- gaseous WCl5(thf)⁺, singlet, cation of: pentachloro(tetrahydrofuran)tungsten: ωB97X-D3(BJ) shortest centre–ligand W–Cl bond distance 2.192 Å, center-to-ligand d_max(W–Cl) 2.252 Å, r(W-O) 2.146 Å, smallest chlorine–tungsten–chlorine angle 89 deg, ∠(Cl–W–Cl)_max 169 deg, narrowest Cl–W–O angle 84 deg